formula  space group  method  remark  result
Ag2Zn(CO3)2  R-3, rhombohedral  r²SCAN  -  hole eff. mass (ab plane) 5.0 mₑ; effective mass of holes in the c direction 11 mₑ
BaZnMn2F8  P2/m, monoclinic  r2SCAN+U  -  electron mass 7° off the ab-plane normal 0.51 mₑ; electron mass parallel to the b-axis 0.53 mₑ; electron effective mass at 7° from the a axis 0.57 mₑ
CrMn2C  P21/m  r²SCAN  -  shortest Cr–C bond length 2.03 Å; shortest Mn–C bond length 2.06 Å
Ag3TaSe2S2  Cmm2  r2SCAN+rVV10 shifted to the HSE06 gap  -  index of refraction for a-polarized light (589 nm) 2.53; index of refraction for b-polarized light (589 nm) 2.51; index of refraction for c-polarized light (589 nm) 2.51
La2IrGa2  C2/m, monoclinic  r²SCAN  metallic, and in good metals electrons carry most of the heat  B/G ratio 3.27; longitudinal sound velocity 3.45 km/s; transverse acoustic velocity 1.61 km/s; average speed of sound 1.81 km/s; Θ_D 184 K; minimum lattice thermal conductivity κ_min 0.43 W/(m K)
Sr2GeSi  P21/m, monoclinic  r²SCAN  -  plasma frequency ω_p 2.40 eV; Fermi velocity v_F (rms) 4.78 ×10⁵ m/s; figure of merit ρ_0λ 43.3 ×10⁻¹⁶ Ω m²; lowest plasma frequency ω_p 1.49 eV; maximum plasma frequency 3.16 eV; product of bulk resistivity and mean free path (ρ_0λ) along the optimal axis 26.5 ×10⁻¹⁶ Ω m²
NiFe2Br6Cl2  P-3  HSE06  -  calculated bandgap energy 2.62 eV
Pb3Ga10GeO20  C2/m, monoclinic  r²SCAN  -  V_zz(Ge) 2.05 ×10²¹ V/m²; Ge-site field-gradient asymmetry parameter 0.67; modulus of the germanium nuclear quadrupole coupling e²Qq/h 9.74 MHz; frequency of the uppermost Ge NQR line 1.56 MHz